crystal; space group; method; modulus of rigidity (G) [GPa]; Young modulus [GPa]
HfVO4; P2/c, monoclinic; r2SCAN; 103; 271
La2Mg7; R-3m, rhombohedral; r²SCAN+rVV10; 22; 55
spiroffite-type Co2Te3O8; -; r²SCAN+rVV10; 32; 82
CsCl-type LiAg; Pm-3m; r2SCAN; 13; 34